rhombohedral Si7C (R3, rhombohedral) by SCAN (remark: doubtful: it includes the strain energy of another functional's geometry) → ΔE_mix vs. Ia-3 Si and Ia-3 C 47.54 meV atom⁻¹